Computed values

1. Sc4Pt3In (space group P4/mmm, #123): r²SCAN incompressibility 126 GPa